Computed values

compound & space group & method & magnetic moment per atom [μ_B/atom] & expt. \\
\hline
Na3AgCrO5 & P21/m & r²SCAN+U & 0.00 & - \\
FeB-type HfSi & Pnma & GGA-PBE & 0.00 & - \\
TcCl4 & Pbca & r²SCAN+rVV10 & 0.00 & - \\
SbF5 & P63/mmc & r²SCAN+rVV10 & 0.00 & - \\
Cs2Au2Hg & Ibam & GGA-PBE & 0.00 & - \\
LiIrGe & P4/nmm & GGA-PBEsol & 0.00 & - \\
Li2ZnSiS4 & I-4 & r2SCAN meta-GGA & 0.00 & - \\
Bi2HfO4Se & P4/mmm & r²SCAN+rVV10 & 0.00 & - \\
ZnBe2O3 & Imm2 & r²SCANh & 0.00 & - \\
Cs2HgAuF6 & I4/mmm & r2SCAN meta-GGA & 0.00 & - \\
Hg2FePd3Se6 & P-3m1 & r2SCAN meta-GGA & 0.00 & - \\
Fe2N & Pbcn & r2SCAN meta-GGA & 0.00 & saturation moment per atom = 0.033 μB (ζ, 0 K) \\